formula  space group  system  method  electronic density of states near the Fermi level (within about 0.4 eV) [states/eV per atom]
TaWMo₃  I4mm  Zr_{W}, 1 out of 5  GGA-PBEsol  0.467